DFT results

With G0W0@r2SCAN, we obtain for Cd(OH)Cl (cadmium chloride hydroxide) (P6<sub>3</sub>mc, No. 186) (gap: G0W0, wavelength: 589, thickness: 500) a one-shot GW gap E<sub>g</sub> to which the spectrum is adjusted of 4.93 eV.
With G0W0@r2SCAN, we obtain for CdAs<sub>2</sub>O<sub>6</sub> (cadmium metaarsenate) (P-31m, No. 162) (gap: G0W0, wavelength: 589, thickness: 500) a one-shot GW gap E<sub>g</sub> to which the spectrum is adjusted of 4.92 eV.